First-principles data

[HSE06 + SOC] Zn2GeF6 in P-31m, holes: Seebeck coefficient S at T = 300 K and doping concentration 1e+18 cm⁻³ = 565 uV/K, Seebeck coefficient S at T = 300 K and doping concentration 1e+19 cm⁻³ = 368 uV/K, Seebeck coefficient S at T = 300 K and doping concentration 1e+20 cm⁻³ = 182 uV/K, Seebeck coefficient S at T = 300 K and doping concentration 1e+21 cm⁻³ = 58 uV/K